First-principles data

PBEsol predicts that Ta2AgSb3 in P-4m2, no. 115 has an elastic tensor component C33 of 256.4 GPa and an elastic tensor component C44 of 74.96 GPa.

PBE+D3(BJ) predicts that TiSnS4 in P-3m1, no. 164 has an elastic tensor component C33 of 39.37 GPa, an elastic tensor component C44 of 11.77 GPa and a νH of 0.232.

LDA gives scandium nitride in P63mc, no. 186 (using the InN cell parameters) an elastic tensor component C33 of 135.3 GPa, an elastic tensor component C44 of 59.99 GPa, a νH of 0.287, a longitudinal acoustic velocity (polycrystalline average) of 7.424 km s⁻¹, a polycrystalline shear wave velocity of 4.061 km s⁻¹ and a Debye temperature derived from elastic moduli of 545.3 K. Experiment gives unstrained ScN (Fm-3m) a Debye temperature of 721 K.

PBE predicts that rutile hafnium oxide (remark: doubtful) has an elastic tensor component C33 of 466.5 GPa, a νH of 0.289 and a longitudinal acoustic velocity (polycrystalline average) of 6.196 km s⁻¹. In experiments on HfO2 (phase not stated), the Poisson's ratio is 0.2.

PBE gives GaIn2YO6 in R3, no. 146 (using the BiIn2GaO6 cell parameters) an elastic tensor component C33 of 178.5 GPa and an elastic tensor component C44 of 48.29 GPa.

PBEsol predicts that CsKMgSe2 in P-4m2 has an elastic tensor component C33 of 45.35 GPa, an elastic tensor component C44 of 6.98 GPa, a νH of 0.345, a longitudinal acoustic velocity (polycrystalline average) of 3.246 km s⁻¹, a polycrystalline shear wave velocity of 1.579 km s⁻¹ and a Debye temperature derived from elastic moduli of 163.8 K.

PBEsol gives BaInBO3F2 in P-62c an elastic tensor component C33 of 87.89 GPa and an elastic tensor component C44 of 31.81 GPa.

PBEsol predicts that ZnNaP in P4/nmm, no. 129 has an elastic tensor component C33 of 78.43 GPa, an elastic tensor component C44 of 26.28 GPa, a νH of 0.254, a longitudinal acoustic velocity (polycrystalline average) of 4.898 km s⁻¹, a polycrystalline shear wave velocity of 2.814 km s⁻¹ and a Debye temperature derived from elastic moduli of 352.9 K.

PBE+D3(BJ) predicts that gallium(II) sulfide in R-3m, no. 166 has an elastic tensor component C33 of 39.08 GPa and an elastic tensor component C44 of 10.49 GPa.

PBE gives ZnCd2S3 in I-4m2, no. 119 an elastic tensor component C33 of 77.47 GPa, an elastic tensor component C44 of 29.43 GPa, a νH of 0.340, a longitudinal acoustic velocity (polycrystalline average) of 4.400 km s⁻¹, a polycrystalline shear wave velocity of 2.169 km s⁻¹ and a Debye temperature derived from elastic moduli of 251.3 K.

PBEsol gives ordered Hg0.5Zn0.5S in P63mc, no. 186 an elastic tensor component C33 of 123.3 GPa, an elastic tensor component C44 of 20.82 GPa, a νH of 0.348, a longitudinal acoustic velocity (polycrystalline average) of 3.954 km s⁻¹, a polycrystalline shear wave velocity of 1.909 km s⁻¹ and a Debye temperature derived from elastic moduli of 227.7 K.

PBEsol predicts that TaS4 in P4/mcc, no. 124 has an elastic tensor component C33 of 181.3 GPa, an elastic tensor component C44 of 43.20 GPa, a νH of 0.203, a longitudinal acoustic velocity (polycrystalline average) of 5.158 km s⁻¹, a polycrystalline shear wave velocity of 3.150 km s⁻¹ and a Debye temperature derived from elastic moduli of 393.8 K.

LDA predicts that 4H-silicon has an elastic tensor component C33 of 212.0 GPa, an elastic tensor component C44 of 54.14 GPa, a νH of 0.228, a theoretical Vickers hardness (Hv, empirical model) of 9.742 GPa, a longitudinal acoustic velocity (polycrystalline average) of 8.755 km s⁻¹ and a polycrystalline shear wave velocity of 5.200 km s⁻¹. In experiments on Si (Fd-3m), the Knoop hardness is 1100 kgf/mm² (298 K), the longitudinal speed of sound is 8.99 km/s (single crystal) and the transverse speed of sound is 5.34 km/s. In experiments on Si (phase not stated), the Poisson's ratio is 0.22 (single crystal, listed for {111} silicon).

PBE+D4 gives sodium sulfide in P63/mmc, no. 194 an elastic tensor component C33 of 33.46 GPa and an elastic tensor component C44 of 19.60 GPa.

PBE gives ordered CuIn0.5Ga0.5O2 in P-3m1, no. 164 an elastic tensor component C33 of 367.7 GPa, an elastic tensor component C44 of 23.07 GPa, a νH of 0.355, a longitudinal acoustic velocity (polycrystalline average) of 5.528 km s⁻¹, a polycrystalline shear wave velocity of 2.620 km s⁻¹ and a Debye temperature derived from elastic moduli of 374.6 K.

PBEsol predicts that YAgSn in P-62m has an elastic tensor component C33 of 132.8 GPa, an elastic tensor component C44 of 59.47 GPa, a νH of 0.271, a longitudinal acoustic velocity (polycrystalline average) of 4.337 km s⁻¹, a polycrystalline shear wave velocity of 2.431 km s⁻¹ and a Debye temperature derived from elastic moduli of 284.5 K.

PBE+D3 gives ordered MgS0.5Se0.5 in R3m, no. 160 an elastic tensor component C33 of 86.08 GPa, an elastic tensor component C44 of 14.70 GPa, a νH of 0.354, a longitudinal acoustic velocity (polycrystalline average) of 5.326 km s⁻¹, a polycrystalline shear wave velocity of 2.531 km s⁻¹ and a Debye temperature derived from elastic moduli of 291.1 K.

PBEsol gives wurtzite BeTe in P63mc an elastic tensor component C33 of 138.4 GPa, an elastic tensor component C44 of 33.24 GPa, a νH of 0.225, a longitudinal acoustic velocity (polycrystalline average) of 4.712 km s⁻¹, a polycrystalline shear wave velocity of 2.807 km s⁻¹ and a Debye temperature derived from elastic moduli of 329.8 K.

PBEsol gives ordered InGa0.5Al0.5O3 in P-6m2, no. 187 an elastic tensor component C33 of 297.7 GPa, an elastic tensor component C44 of 102.1 GPa, a νH of 0.311, a longitudinal acoustic velocity (polycrystalline average) of 6.957 km s⁻¹, a polycrystalline shear wave velocity of 3.647 km s⁻¹ and a Debye temperature derived from elastic moduli of 542.2 K.

PBE gives KYS2 in R-3m an elastic tensor component C33 of 72.51 GPa and an elastic tensor component C44 of 24.98 GPa.

PBE predicts that NbHfN2 in P4/mmm, no. 123 has an elastic tensor component C33 of 594.4 GPa, an elastic tensor component C44 of 104.0 GPa, a νH of 0.282, a longitudinal acoustic velocity (polycrystalline average) of 6.623 km s⁻¹, a polycrystalline shear wave velocity of 3.647 km s⁻¹ and a Debye temperature derived from elastic moduli of 538.6 K.

PBE predicts that θ-TaN in P-6m2 has an elastic tensor component C33 of 817.0 GPa and an elastic tensor component C44 of 231.7 GPa.

vdW-DF-C09 gives 2H-niobium ditelluride an elastic tensor component C33 of 73.80 GPa, an elastic tensor component C44 of 18.06 GPa and a νH of 0.267.

r2SCAN gives GaBAs2 in P-4m2, no. 115 an elastic tensor component C33 of 193.4 GPa, an elastic tensor component C44 of 86.08 GPa, a νH of 0.204, a theoretical Vickers hardness (Hv, empirical model) of 11.07 GPa, a longitudinal acoustic velocity (polycrystalline average) of 6.088 km s⁻¹ and a polycrystalline shear wave velocity of 3.712 km s⁻¹.